| crystal | space group | method | remark | E_mix (ref. Lu₂GeTe and Lu₂SnTe, both I4̄2d) [meV per atom] |
|---|---|---|---|---|
| Lu₄SnGeTe₂ | I4̄, #82 | LDA | doubtful: it includes the strain energy of another functional's geometry | 0.063 |